Computed values

* (101)-oriented Cu2O surface in No. 139, slab: large: r²SCAN r2SCAN-calculated hydrogen adsorption energy ΔE_H 0.63 eV, r2SCAN-calculated oxygen adsorption energy ΔE_O 1.96 eV, E_ads(H) − E_ads(O) (r2SCAN) -1.33 eV
* (001)-oriented CuZr2N2Se2 surface in No. 10, slab: large: r²SCAN r2SCAN-calculated hydrogen adsorption energy ΔE_H 0.03 eV
* (100)-oriented Ni7CuGe4 surface in No. 6, slab: large: r²SCAN r2SCAN-calculated hydrogen adsorption energy ΔE_H -0.17 eV
* Mg2Cu3Ge in P4132, slab: large: r²SCAN r2SCAN-calculated hydrogen adsorption energy ΔE_H -0.53 eV
* (01-18)-oriented ScTa3C4 surface in No. 166: r²SCAN r2SCAN-calculated hydrogen adsorption energy ΔE_H -0.53 eV
* HfTi2N3 in C2/m: r²SCAN r2SCAN-calculated hydrogen adsorption energy ΔE_H -0.43 eV
* Ni8Cu3Ga4Sn2Ge2 in No. 6: r²SCAN r2SCAN-calculated hydrogen adsorption energy ΔE_H -0.84 eV
* (001)-oriented NiIr2ZnGaGe2 surface in No. 129, slab: large: r²SCAN r2SCAN-calculated hydrogen adsorption energy ΔE_H -0.51 eV, r²SCAN adsorption energy of CO -0.50 eV, difference in adsorption energy (H minus CO) at the r2SCAN level -0.02 eV